DFT (LDA) run on MgHf2C (R3m) (remark: doubtful: it includes the strain energy of another functional's geometry) finished: formation energy = -0.51 eV atom⁻¹
revTPSS run on Mg3Hg3Se5Te (P3m1) (remark: doubtful: it includes the strain energy of another functional's geometry) finished: formation energy = -0.69 eV atom⁻¹
DFT-PBEsol run on Lu2Cu2S2TeSe (Cm) finished: formation energy = -1.18 eV atom⁻¹
DFT-PBEsol run on Cd4SnGeO8 (C2/m) finished: formation energy = -1.35 eV atom⁻¹
DFT (LDA) run on zinc-blende AlP (F-43m) finished: formation energy = -0.61 eV atom⁻¹ [experiment: formation enthalpy -166.5 kJ/mol (single crystal, 298 K)]
PBEsol+D3(BJ) run on K2Li4AsSb (Pmm2) finished: formation energy = -0.63 eV atom⁻¹
DFT-PBEsol run on Sr3La2O5Te (P4/mmm) finished: formation energy = -2.70 eV atom⁻¹
DFT-PBEsol run on Ta2Nb2GeSi (P4mm) finished: formation energy = -0.40 eV atom⁻¹